{"formula": "low-density a-InGaZnO₄ (ρ = 4.75 g/cm³)", "case": "O atom (neighbours Ga at 1.85 Å (which has 4 O), Ga at 1.91 Å (4 O), In at 2.32 Å (6 O); 3.11 Å from the defect) at an O vacancy with one H 4.1 Å away (charge 0; as H on metal; the missing O was bonded to 1 In and 2 Ga; the metals nearest to the vacant site are In at 1.7 Å, Ga at 2.3 Å, Zn at 2.3 Å, Zn at 3.8 Å and Ga at 3.8 Å)", "xc": "LAK on r²SCAN geometries", "remark": "a learned potential made the glass; this form is never the stable one in HSE06", "net s spin on the atom (in its PAW sphere) [electrons]": 0.008, "net p spin on the atom (in its PAW sphere) [electrons]": 0.057}